When the gas-phase dissociative electron attachment e⁻ + Si(SiMe3)Cl2 → SiCl2 + SiMe3⁻ is calculated with ωB97M-V//ωB97X-D3(BJ) (remark: not checked against measurements), the thermochemical threshold at 0 K is 0.77 eV.
When the gas-phase dissociative ionization e⁻ + Hf(MeCp)Me(OMe) → Hf(MeCp)Me + OCH3⁺ (rearranged) + 2 e⁻ is calculated with PBE0-D3(BJ)//ωB97X-D3(BJ) (remark: not checked against measurements), the thermochemical threshold at 0 K is 12.50 eV.
We ran ωB97M-V//ωB97X-D3(BJ) on the gas-phase dissociative ionization e⁻ + SiCl(NMe2)3 → Si(NMe2)3 + Cl⁺ + 2 e⁻ (remark: not checked against measurements) and found that its thermochemical threshold at 0 K is 18.20 eV.
We ran ωB97M-V//ωB97X-D3(BJ) on the GeF2 + Cl⁻ channel of DEA to gaseous GeF2Cl (remark: not checked against measurements) and found that its thermochemical threshold at 0 K is -2.03 eV.
We ran r2SCAN-D4//ωB97X-D3(BJ) on the gas-phase dissociative ionization e⁻ + GeH2(OH2) → GeH(OH2) + H⁺ + 2 e⁻ (remark: not checked against measurements) and found that its thermochemical threshold at 0 K is 16.53 eV.
When the gas-phase dissociative ionization e⁻ + IrCp(C2H4) → Ir(C2H4) + Cp⁺ + 2 e⁻ is calculated with B2GP-PLYP-D3(BJ)//ωB97X-D3(BJ) (remark: not checked against measurements), the thermochemical threshold at 0 K is 12.23 eV.
We ran PBE0-D3(BJ)//ωB97X-D3(BJ) on the electron-induced dipolar dissociation of gaseous RuF2Cl2 into F⁻ and RuFCl2⁺ (remark: not checked against measurements; a ground state's spin is unsure) and found that its thermochemical threshold at 0 K is 9.69 eV.
When the process BCl(PH3)(g) + e⁻ → B(PH3)(g) + Cl⁺(g) + 2e⁻ is calculated with B2GP-PLYP-D3(BJ)//ωB97X-D3(BJ) (remark: not checked against measurements; a ground state's spin is unsure; the neutral has a lower form), the thermochemical threshold at 0 K is 17.66 eV.
We ran r2SCAN-D4//ωB97X-D3(BJ) on the gas-phase dissociative electron attachment e⁻ + InEt(hmds) → In(hmds)⁻ + C2H5 (hmds: bis(trimethylsilyl)amido) (remark: not checked against measurements) and found that its thermochemical threshold at 0 K is 0.02 eV.
When the process WSCl2(g) + e⁻ → WCl2(g) + S⁺(g) + 2e⁻ is calculated with PBE0-D3(BJ)//ωB97X-D3(BJ) (remark: not checked against measurements; a ground state's spin is unsure), the thermochemical threshold at 0 K is 15.91 eV.
We ran B2GP-PLYP-D3(BJ)//ωB97X-D3(BJ) on the gas-phase dissociative electron attachment e⁻ + MoO(Me-amd) → Mo(Me-amd) + O⁻ (Me-amd: N,N'-dimethylacetamidinato) (remark: not checked against measurements) and found that its thermochemical threshold at 0 K is 6.02 eV.
We ran r2SCAN-D4//ωB97X-D3(BJ) on the gas-phase ion-pair formation e⁻ + Ge(O)Me2 → Ge(O)Me⁻ + CH3⁺ + e⁻ (remark: not checked against measurements) and found that its thermochemical threshold at 0 K is 10.82 eV.